crystal; space group; system; functional; remark; substitutional energy [eV]
MoSSe; #156; Bi-on-Se substitution (site 3 of 3), 1 in 12; LDA; doubtful: it includes the strain energy of another functional's geometry; 2.2
Ba2PtSi; #38; Ge-on-Si substitution, 1 in 8; PBEsol; -; -0.1